DFT results

Task: estimate the HSE06 hybrid DFT result for HfTaCS (space group P-6m2).
Answer: DOS within ~0.2 eV of EF 0.280 states/eV per atom

Q: What does r2SCAN meta-GGA give for Hf2Se3Te (space group P3m1) (-2.25% [1-100] uniaxial strain)?
A: The DOS within ~0.2 eV of EF is 0.152 states/eV per atom.